Calculated properties

According to HSE, wurtzite GaN with Zn on 8.33% of the cation sites and Zr on 8.33% of the cation sites (stress-free, one quasi-random Ga40Zn4Zr4N48 cell, single domain) (remark: not checked against measurements) has an elastic stiffness C11 of 330 GPa, an elastic stiffness C12 of 135 GPa, an elastic stiffness C13 of 106 GPa, an elastic stiffness C33 of 331 GPa and an elastic stiffness C44 of 88 GPa.
At the GGA-PBEsol level, polar orthorhombic (Pca21) Hf0.5Zr0.5O2 with Lu on 6.25% of the cation sites and compensating vacancies on 1.56% of the O sites ((001) film at 0% biaxial strain, one quasi-random Hf15Zr15Lu2O63 cell, single domain, axis 1 the long one and 3 along the polarization as counted from fluorite) (remark: not checked against measurements) shows an elastic stiffness C11 of 364 GPa, an elastic stiffness C22 of 374 GPa, an elastic stiffness C33 of 371 GPa, an elastic stiffness C23 of 127 GPa, an elastic stiffness C13 of 117 GPa and an elastic stiffness C12 of 148 GPa.
According to r2SCAN+rVV10, polar Pca2₁ orthorhombic HfO₂ (coherently strained (101) film, 0% biaxial, single ferroelectric domain, 1-axis long, 3-axis parallel to the fluorite-referenced polarization) (remark: not checked against measurements) has an elastic stiffness C11 of 414 GPa, an elastic stiffness C22 of 420 GPa, an elastic stiffness C33 of 408 GPa, an elastic stiffness C23 of 135 GPa, an elastic stiffness C13 of 121 GPa and an elastic stiffness C12 of 160 GPa.
At the GGA-PBEsol level, wz-GaN:Ca,Ti with 16.7% Ca and 16.7% Ti as percentages of all cation sites (fully relaxed, single Ga₃₂Ca₈Ti₈N₄₈ SQS, single domain) (remark: not checked against measurements) shows an elastic stiffness C11 of 249 GPa, an elastic stiffness C12 of 123 GPa, an elastic stiffness C13 of 106 GPa, an elastic stiffness C33 of 228 GPa and an elastic stiffness C44 of 64 GPa.